[optB88-vdW] lead selenide, 2D sheet, +4.8% biaxial strain in its plane (remark: without LO-TO splitting): highest optical phonon frequency at Γ = 177 cm^-1
[HSE06@PBE] cubic spinel cadmium indate, -3% biaxial strain in the (110) plane, other dimensions held: theoretical direct gap Eg,dir = 2.619 eV